First-principles data

We ran DFT (PBEsol) on the (001) face of NpB12 (space group Fm-3m) (3.7 Å thick layer) and found that its density of electronic states g(E) within roughly 0.2 eV on either side of the Fermi level is 0.717 states/eV per atom and its spin polarisation of the electronic states near the Fermi level is 41.46 %.

When the (001) surface of Ba2MoO4 (space group I4/mmm) (6.7 Å film) is calculated with DFT-LDA (remark: doubtful: it includes the strain energy of another functional's geometry), the γ_surf is 0.62 J m⁻².

We ran BLYP on MgMoF6 (space group R-3) and found that its density of electronic states g(E) within roughly 0.4 eV on either side of the Fermi level is 0.509 states/eV per atom, its spin polarisation of the electronic states near the Fermi level is 100 % and its maximum local spin moment is 1.576 Bohr magnetons.

When the (100) surface of YMnFeSi2 (space group I-4m2) (5.8 Å film) is calculated with DFT-LDA, the net magnetization is 0.67 μ_B/atom.